DFT results

We ran r²SCAN on Cu2ZnGeTeS3 (Cm) and found that its average electron effective mass is 0.13 m_0.
When tetragonal Nb2Pd (I4/mcm, no. 140) is calculated with r²SCAN (remark: doubtful: the average over energy may be far from the value at the Fermi level itself, and can even change the other way), the mean density of states in a window of roughly ±0.2 eV centred on E_F is 1.037 states/eV per atom.